{"compound": "the gas-phase dissociative ionization e⁻ + Ni(O)H → NiH⁺ + O + 2 e⁻", "method": "ωB97M-V//ωB97X-D3(BJ)", "remark": "not checked against measurements; a ground state's spin is unsure", "thermochemical threshold at 0 K [eV]": 11.43}
{"compound": "e + SiHFClI → F + SiHClI+ + 2e (dissociative ionization, gas phase)", "method": "r2SCAN-D4//ωB97X-D3(BJ)", "remark": "not checked against measurements", "thermochemical threshold at 0 K [eV]": 13.99}
{"compound": "gas-phase dissociative electron attachment e⁻ + nPrCOOH → CH3CH2CH2CO2 + H⁻", "system": "parent molecule: butyric acid", "method": "r2SCAN-D4//ωB97X-D3(BJ)", "remark": "not checked against measurements", "thermochemical threshold at 0 K [eV]": 3.58}
{"compound": "the gas-phase dissociative electron attachment e⁻ + MgH(OMe) → Mg(OMe)⁻ + H", "method": "B2GP-PLYP-D3(BJ)//ωB97X-D3(BJ)", "remark": "not checked against measurements", "thermochemical threshold at 0 K [eV]": 1.76}
{"compound": "gas-phase dissociative ionization e⁻ + nBuOH → CH3CH2CH2CHOH⁺ + H + 2 e⁻", "system": "parent molecule: 1-butanol", "method": "ωB97M-V//ωB97X-D3(BJ)", "thermochemical threshold at 0 K [eV]": 10.36}
{"compound": "the gas-phase dissociative ionization e⁻ + CoOBr → CoBr + O⁺ + 2 e⁻", "method": "CCSD(T)//ωB97X-D3(BJ)", "remark": "not checked against measurements", "thermochemical threshold at 0 K [eV]": 17.93}
{"compound": "gas-phase dissociative electron attachment e⁻ + Zr(SMe)4 → Zr(SMe)3⁻ + SMe", "method": "r2SCAN-D4//ωB97X-D3(BJ)", "remark": "not checked against measurements", "thermochemical threshold at 0 K [eV]": 2.60}
{"compound": "the gas-phase dissociative ionization e⁻ + Ti(NH2)(NMe2)2 → Ti(NMe2)2⁺ + NH2 + 2 e⁻", "method": "ωB97M-V//ωB97X-D3(BJ)", "remark": "not checked against measurements", "thermochemical threshold at 0 K [eV]": 9.83}
{"compound": "gas-phase dissociative electron attachment e⁻ + RhCp(SMe2) → Rh(SMe2) + Cp⁻", "method": "r2SCAN-D4//ωB97X-D3(BJ)", "remark": "not checked against measurements; a ground state's spin is unsure", "thermochemical threshold at 0 K [eV]": 1.57}
{"compound": "the gas-phase dissociative ionization e⁻ + AuBr3 → AuBr2 + Br⁺ + 2 e⁻", "method": "CCSD(T)//ωB97X-D3(BJ)", "remark": "not checked against measurements; includes a large, rough spin-orbit shift", "thermochemical threshold at 0 K [eV]": 12.60}
{"compound": "gas-phase dissociative electron attachment e⁻ + HfCl3(NHMe) → HfCl3 + NHMe⁻", "method": "PBE0-D3(BJ)//ωB97X-D3(BJ)", "remark": "not checked against measurements", "thermochemical threshold at 0 K [eV]": 4.03}
{"compound": "NbF₂Cl₂⁻ + Cl dissociation channel of electron attachment to an isolated NbF₂Cl₃ molecule", "method": "ωB97M-V//ωB97X-D3(BJ)", "remark": "not checked against measurements; a ground state's spin is unsure", "thermochemical threshold at 0 K [eV]": 1.11}